Computed values

Within PBEsol+DMFT, a (10-10)-oriented surface of Rh7Co2 (space group P-31m) (7.9 Å film) (remark: not the ground state) is found to have a theoretical band-gap energy of 0.0 eV. Within PBEsol, the (10-10) surface of BaLaTe2 (space group R-3m) (6.7 Å film) is found to have a WF of 3.1 eV. Na3Li3ZnNi2O6 (space group P31m) was studied in PBEsol, where its formation energy per atom equals -1.3 eV per atom. Within PBEsol, IrCo5 (space group P-62m) is found to have a volume of 11 Å^3/atom. Within SevenNet-0 (machine-learned potential), Sc6PtS2 (space group P-62m) is found to have a formation energy per atom of -1.1 eV per atom. A (010)-oriented surface of ScZr2Au6 (space group C2/m) (23.0 Å film) was studied in vdW-DF3-opt2 (remark: doubtful: it includes the strain energy of another functional's geometry), where its γ_surf equals 1.2 J m-2. Within BEEF-vdW, the (0001) surface of Pd3Cu (space group P63/mmc) (4.4 Å film) is found to have a theoretical band-gap energy of 0.0 eV. Within r2SCAN, Y2IrSi2 (space group P4/mbm) is found to have a density of states within about 0.2 eV of the Fermi energy of 0.469 states/eV per atom. The (010) surface of FeAsTe (space group P21/c) (9.1 Å film) was studied in HSE06, where its γ_surf equals 1.0 J m-2. A substitutional zirconium impurity at the lanthanum site in LaIrPdAs2 (space group P4/nmm) (1 in 8) was studied in r2SCAN+SOC (remark: doubtful: it includes the strain energy of another functional's geometry), where its substitution energy E_sub equals 2.5 eV. The (10-10) surface of Ti3Cu4Si2 (space group P-62m) (10.5 Å film) was studied in PBEsol, where its density of states within about 0.2 eV of the Fermi energy equals 0.665 states/eV per atom. Within r2SCAN, a substitutional bismuth impurity at the aluminum site in NiAs-type aluminium phosphide (space group P63/mmc) (1 in 24) is found to have a unit-cell parameter a of 3.615 Å, a c of 5.805 Å, a ⟨d⟩ from the doped site to its 6 NNs of 2.719 Å and a per-atom volume change ΔV/V_0 of 2.684 %. Within r2SCAN, GaSn2Sb (space group I-42d) is found to have a density of states within about 0.4 eV of the Fermi energy of 0.063 states/eV per atom. A neutral vacant antimony site in Zr5Sb3P (space group P63/mcm) (36-atom cell) was studied in PBEsol, where its density of states within about 0.4 eV of the Fermi energy equals 0.573 states/eV per atom. A substitutional arsenic impurity at the germanium site in La2GeI2 (space group R-3m) (1 in 7) was studied in DD-RSH-CAM (remark: doubtful), where its net spin magnetic moment per cell equals 1 μ_B. A (110)-oriented surface of ordered Ga0.2Al0.8N (space group I4/m) (18.3 Å film) was studied in PBEsol, where its γ_surf equals 2.3 J m-2. A (101)-oriented surface of Ta4NbW (space group P4/mmm) (9.3 Å film) was studied in PBEsol, where its density of states within about 0.2 eV of the Fermi energy equals 1.170 states/eV per atom. Within LDA, AgTaSeS2 (space group Cmcm) is found to have a theoretical band-gap energy of 0.0 eV. A (010)-oriented surface of Ca2YAu2AgIn3 (space group Amm2) (13.5 Å film) was studied in HSE06, where its theoretical band-gap energy equals 0.0 eV. Within PET-OMAD-S (machine-learned potential), CdZn2HgSe3Te (space group Cm) is found to have a formation energy per atom of -0.5 eV per atom. A substitutional iodine impurity at the chlorine site in Rb2MnCl6 (space group Fm-3m) (1 in 24) was studied in SCAN, where its net spin magnetic moment per cell equals 12 μ_B and its maximum spin magnetic moment on a single atom equals 3.110 μ_B. Within PBEsol, a (11-20)-oriented surface of CsRhSe2 (space group P-3m1) (9.7 Å film) is found to have an electron affinity of 2.8 eV. Within PBEsol, a neutral vacant gallium site (site 2 of 3) in Ca2Zn3Ga4Sn (space group P-4m2) (30-atom cell, from the pure elements) is found to have an energy of formation of 1.4 eV. The neutral hydrogen interstitial in Pt7Cu5 (space group Pmm2) (36-atom cell) was studied in PBEsol, where its density of states within about 0.4 eV of the Fermi energy equals 0.726 states/eV per atom. Within mBEEF, a slab cut parallel to the (001) plane of Ta4Au (about 11 Å thick ({110} on the underlying cubic axes)) is found to have a density of states within about 0.2 eV of the Fermi energy of 0.839 states/eV per atom. A substitutional germanium impurity at the boron site in RbZn2BO3Cl2 (space group R32) (1 in 4) was studied in HSE06, where its theoretical ε(lowest unoccupied) − ε(highest occupied) equals 2.235 eV, its net spin magnetic moment per cell equals 1 μ_B and its maximum spin magnetic moment on a single atom equals 0.129 μ_B. Within r2SCAN, Ca2Cu3Ge (space group P63/mmc) is found to have a formation energy per atom of -0.3 eV per atom. Within PET-OMat-S (machine-learned potential), YRhZn4 (space group F-43m) is found to have a polycrystalline longitudinal sound velocity of 4.692 km s⁻¹, a transverse acoustic velocity v_T in polycrystalline form of 2.518 km s⁻¹ and a Debye temperature Θ_D from the average sound velocity of 332.6 K. Within r2SCAN, a (11-20)-oriented surface of V4AuSiC2 (space group P-6m2) (4.4 Å film) is found to have a density of states within about 0.2 eV of the Fermi energy of 0.561 states/eV per atom. Within r2SCAN+rVV10, a (110)-oriented surface of L21 TaNi2Ga (6.3 Å film) is found to have a density of states within about 0.2 eV of the Fermi energy of 0.795 states/eV per atom. Within MS0, a substitutional strontium impurity at the calcium site in CaAuIn2 (space group Cmcm) (1 in 8) is found to have a density of states within about 0.4 eV of the Fermi energy of 0.306 states/eV per atom. Within LDA, a (001)-oriented surface of LaAlGe2 (space group Cmcm) (7.1 Å film) is found to have a theoretical band-gap energy of 0.0 eV.